Calculated properties

Phosphorus on the nitrogen sublattice at a threading mixed dislocation with b = 1/3⟨11-23⟩ in AlN (aluminum nitride) [P63mc, hexagonal] (Burgers vector 1/3⟨11-23⟩, line along [0001], glide plane (1-100), lowest core structure found, one defect per 10.0 Å of line) was studied in HSE06 on r2SCAN geometries (remark: not checked against measurements), where its charge transition level ε(+1/0) in the bulk, relative to the VBM equals 0.91 eV.

Within HSE06 on r2SCAN geometries, W on Si's site at the Si core of the basal 30° Shockley partial in SiC [P63mc] (4H polytype, Burgers vector 1/3⟨1-100⟩, line along ⟨11-20⟩, glide plane (0001), core structure: glide set, with its core atoms paired along the line, one defect per 12.3 Å of line) (remark: not checked against measurements) is found to have a charge transition level ε(0/-1) in the bulk, relative to the VBM of 3.13 eV.